1. RbLiTeI₆ [P312, no. 149]: DFT-r2SCAN volume 46 A^3/atom
2. TiMo₃S₆Te₂ [P3m1, no. 156], biaxial ε_∥ = +3%, (0001) plane: r²SCAN+D3(BJ) volume 21 A^3/atom
3. MgCu2GeSe4 [I-42m], +1.5% uniaxial strain along [001]: rSCAN calculated direct gap E_g,dir 0.404 eV
4. Na₂LiTlI₄ [Cmmm, no. 65]: LDA (VWN) (remark: doubtful: it includes the strain energy of another functional's geometry) mixing enthalpy with respect to Cmmm Na₃TlI₄ and Cmmm Li₃TlI₄ -11.23 meV per atom
5. Sc₅Nb₂O₁₂ [C2/m, no. 12], biaxial ε_∥ = -1.5%, (100) plane: r²SCAN+D3(BJ) density of states within about 0.4 eV of the Fermi energy 0.056 states/eV per atom, E_strained − E_unstrained 4.811 meV per atom, mean in-plane normal stress in the tension-positive convention -4.652 GPa
6. TiSi₂C₃ [I-4m2, no. 119], +1.5% [001] uniaxial strain, lateral dimensions fixed: r²SCAN0 calculated energy gap 2.5 eV
7. Na₃TaSSe₃ [R3m, no. 160]: DFT-PBEsol ⟨ε_∞⟩ 2.484, orientationally averaged refractive index in the long-wavelength limit 1.576, birefringence n_∥ − n_⊥ relative to the optic axis -0.020
8. Ca2Al2O5 [Ima2]: PET-OMat-S (machine-learned potential) volume 12 A^3/atom
9. GdTaO4 [P2/c], +1% biaxial strain in the (001) plane: DFT-HSE06 softest optical mode frequency at q = 0 (negative if unstable) 99.13 cm⁻¹
10. Ta4C2Se2TeS [Cm]: rVV10 bulk modulus K 65 GPa
11. Sc2Br4ICl [Cm]: HSE06+D3 (remark: without LO-TO splitting) ω_max(Γ) 314 cm⁻¹
12. CoNi2Cu [R-3m]: DFT-r2SCAN (remark: without LO-TO splitting) ω_max(Γ) 293 cm⁻¹
13. NaGaAs [C2/m, no. 12], +1.12% [001]/[010] shear strain: DFT-PBEsol softest optical mode frequency at q = 0 (negative if unstable) 77.09 cm⁻¹
14. TaMoN [P4/nmm]: MACE-MPA-0 (machine-learned potential) softest optical mode frequency at q = 0 (negative if unstable) 63.83 cm⁻¹
15. Mg₂Zn₂SeS₃ [C2, no. 5]: WC (remark: doubtful: it includes the strain energy of another functional's geometry) formation energy -1.1 eV atom⁻¹
16. BaSF6 [C2]: DFT-PBEsol calculated direct gap E_g,dir 4.460 eV
17. Sc₂SnSe₄ [C2/m, no. 12]: r²SCAN+SOC volume 27 A^3/atom
18. BaSr [Cmmm, no. 65]: WC volume 51 A^3/atom
19. SrIn₄AgPd₂ [Immm, no. 71]: DFT-PBEsol density of states within about 0.2 eV of the Fermi energy 0.367 states/eV per atom, G_VRH 28.02 GPa, Hill-averaged Young's modulus 74.50 GPa, ν_H 0.330, longitudinal acoustic velocity (polycrystalline average) 3.652 km s⁻¹, S-wave velocity of the polycrystalline material 1.841 km s⁻¹
20. Ba₂MnTeO₆ [Fm-3m, no. 225]: DFT-r2SCAN (remark: not the ground state; without LO-TO splitting) ω_max(Γ) 658 cm⁻¹
21. PdNiIn2 [P4/mmm]: DFT-r2SCAN density of states within about 0.2 eV of the Fermi energy 0.357 states/eV per atom, ⟨v_F⟩ 8.637 10⁵ m/s, direction-averaged ω_p 7.188 eV, basal-plane Drude plasma energy ħω_p 7.299 eV, Drude plasma frequency for light polarized along c 6.962 eV, ρ_0λ averaged over transport directions 8.945 10⁻¹⁶ Ω m²
22. CsAsTe₂ [R3m, no. 160]: AK13 ⟨ε_∞⟩ 11.87, orientationally averaged refractive index in the long-wavelength limit 3.445
23. CuTiSn [P6₃mc, no. 186]: DFT-PBEsol electron-phonon resistivity at 300 K 46 uOhm cm
24. Ti₄AsN₂S [P-6m2, no. 187]: DFT-r2SCAN phonon-limited in-plane resistivity ρ_ab at 300 K 22.15 uOhm cm, phonon-limited electrical resistivity ρ_c at 300 K 27.92 uOhm cm, λ 0.318, electronic mean free path at T = 300 K 7.565 nm